Computed values

At the ωB97X-D3(BJ) level, the transition state of the gas-phase ligand exchange ZnCl2 + SiH2I2 → ZnClI + SiH2ClI (singlet path) shows a Zn-Cl distance (breaking bond) of 2.31 Å, a Zn-Cl Mayer bond order (breaking bond) of 0.56, a Si-I distance (breaking bond) of 2.75 Å, a Si-I Mayer bond order (breaking bond) of 0.65, a Zn-I distance (forming bond) of 2.52 Å and a Zn-I Mayer bond order (forming bond) of 0.77.
At the r²SCAN+rVV10 level, a dangling-bond center As2O≡In• near the interface between HfO2 and an In-terminated InAs(001) substrate (0.3 Å into the InAs from interface 1, the upper cation-terminated (001) face of InAs against HfO2, total charge 0, reaction: In• + HCl → In-Cl + H) (remark: one path at one site in one model; the released atom ends up bonded, not free; the start is hardly a minimum; not checked against measurements) shows a forward barrier of 0.02 eV.
At the PBEsol level, the band of the antisymmetric C-H stretch of CH2 bonded to C and N (mixed with the antisymmetric C-H stretch of CH3 bonded to N; one mode per cell) at the reacting site after the step (O)2Hf(NEtMe)2* + H2O → (O)2Hf(NEtMe)(OH)* + HNEtMe (earlier: Hf(NEtMe)4 binds at O-H and loses NEtMe as HNEtMe, then the grafted group loses NEtMe as HNEtMe to another O-H) on amorphous SiO2 surface with 4.1 OH groups per nm² (slab model with a cell area of 1.5 nm²) (remark: one small patch, and a learned potential made the glass; the product may have lower forms) shows a mean length of the stretching bonds of 1.109 Å.
At the PBEsol ΔSCF on r²SCAN+rVV10 geometries level, a C atom (in C5HCuF6O2; bonded to H and 2 C) of the adsorbed product of the step Si-H* + Cu(hfac)2 → Si-Cu(hfac)* + Hhfac on H/Si(100)-(2×1) (1 ML, one H per dimer atom) (coverage 0.85 × 10¹⁴ cm⁻²) (remark: not checked against measurements; the product may have lower forms) shows a core-level C 1s binding-energy shift (relative to C bonded to 4 H in gaseous CH4) of -1.62 eV.